Calculated properties

Bi$_3$C$_2$Sc$_6$ (1 0 1) [#139], 4.3 Å thick film by DFT (r2SCAN) → average nearest-neighbor distance 2.370 Å, separation of the film's two opposite outermost atomic planes 3.131 Å, shortest interatomic distance 2.088 Å
gamma-O$_2$Te (1 0 0) [#19], 4.3 Å thick film by hybrid DFT (HSE06) → average nearest-neighbor distance 1.877 Å, separation of the film's two opposite outermost atomic planes 2.683 Å, shortest interatomic distance 1.874 Å
Fe$_5$Ti$_4$V (1 0 1) [#123], 11.4 Å thick film by DFT (r2SCAN) (remark: doubtful) → average nearest-neighbor distance 2.522 Å, separation of the film's two opposite outermost atomic planes 10.99 Å, shortest interatomic distance 2.459 Å
delta-Al$_3$Pd$_2$ (10$\bar{1}$0), 18.2 Å thick film by DFT (r2SCAN) → average nearest-neighbor distance 2.512 Å, separation of the film's two opposite outermost atomic planes 16.85 Å, shortest interatomic distance 2.446 Å